| crystal | space group | experiment | functional | remark | result |
|---|---|---|---|---|---|
| Rb2NaUBr6 | P21/c | - | r2SCAN+U | - | conduction-band density-of-states effective mass 16 m₀; effective DOS Nc (T = 300 K) 1.6e+21 cm^-3; gap to the next-higher conduction band in the same spin channel 0.00 eV; energy of the opposite-spin conduction band minimum above the CBM 0.16 eV; m*_DOS,h 25 m₀; 300 K effective density of valence-band states NV 3.2e+21 cm^-3 |
| actinium nickel scandium oxide (Ac₃Ni₂ScO₉) | P3̄m1 | - | HSE | - | magnitude of the largest Ni magnetic moment within atomic spheres 1.15 Bohr magnetons; magnitude of the largest O magnetic moment within atomic spheres 0.15 Bohr magnetons |
| Sc₂Cu₂Ge₄O₁₃ | P2₁/m | - | r²SCAN | - | hole effective mass along the a axis 8.9 m₀; m*h,b 15 m₀ |
| lithium silver palladium fluoride (LiAgPdF₅) | C2/c | - | HSE | - | calculated VBM–CBM gap 2.64 eV |
| palladium gallium rhodium oxide (PdGaRhO₆) | P4₂nm | - | r²SCAN | - | critical temperature for antiferromagnetic order 69 K; mean-field estimate of the ordering temperature 104 K; Curie–Weiss temperature -148 K; total magnon bandwidth W_mag 34 meV; largest spin-wave velocity 18 km s⁻¹; smallest spin wave velocity 8.4 km s⁻¹ |
| La₂Ir₂Al₃ intermetallic | C2/m | - | r²SCAN | - | average Bader volume per La atom 22.9 Å3; average Bader volume per Ir atom 33.5 Å3; average Bader volume per Al atom 11.3 Å3 |
| NdOF | Pnma | - | r²SCAN | - | m*h,b 1.3 m₀; c-axis hole mass mh,c 1.3 m₀; hole effective mass along the a axis 3.8 m₀ |
| cesium strontium cadmium chloride (Cs₃SrCd₂Cl₉) | P3̄m1 | - | r2SCAN+rVV10 | - | EFG tensor eigenvalue Vzz for Sr -0.76 ×10²¹ V/m²; Sr quadrupolar asymmetry parameter ηQ 0.00; unsigned quadrupole coupling constant (QCC) of Sr 5.59 MHz; highest Sr NQR frequency 0.932 MHz; EFG tensor eigenvalue Vzz for Cd 0.24 ×10²¹ V/m²; Cd quadrupolar asymmetry parameter ηQ 0.00 |
| La2RhSn3 | Cm | - | r²SCAN | - | Fermi-level DOS including spin-orbit effects 0.74 per eV per atom |
| potassium calcium cerium sulfide (K₃CaCe₂S₆) | C2/m | - | r2SCAN+rVV10 | - | net spin moment 0.00 Bohr magnetons per atom |
| barium yttrium silver selenide (BaYAgSe₃) | Cmcm | - | r2SCAN+rVV10 | - | conduction-band effective mass 0.68 m₀ |
| W₂PdPt₃ intermetallic | Pmm2 | - | r²SCAN | metallic, and in good metals electrons carry most of the heat | bulk/shear modulus ratio 2.16; longitudinal acoustic velocity 5.02 km s⁻¹; S-wave velocity VS 2.69 km s⁻¹; average sound velocity 3.00 km s⁻¹; Debye temperature (ΘD) 362 K; glass limit of κ_lat 0.95 W/m-K |
| BaSnF4 | Amm2 | BaSnF4 (tetragonal, P4/nmm): density = 5.15 g/cm³ (X-ray density) | r²SCAN | - | G-modulus 15.8 GPa; elastic modulus (E) 42.3 GPa; lateral contraction ratio ν 0.34; volumetric mass density 4.81 g/cm³; B 41.3 GPa; Ranganathan–Ostoja-Starzewski anisotropy index 0.59 |
| SrBi3Ru4O14 | C2 | - | r²SCAN | - | total spin magnetization with SOC 0.62 μB per formula unit |
| Co4NiRh2Pt2 | C2/m | - | r²SCAN | - | DOS(EF) 0.74 per eV per atom |
| magnesium platinum silicide (MgPt₇Si₂) | I4/mmm | - | r²SCAN | metallic, and in good metals electrons carry most of the heat | bulk/shear modulus ratio 2.90; longitudinal acoustic velocity 4.48 km s⁻¹; S-wave velocity VS 2.18 km s⁻¹; average sound velocity 2.45 km s⁻¹; Debye temperature (ΘD) 293 K; glass limit of κ_lat 0.80 W/m-K |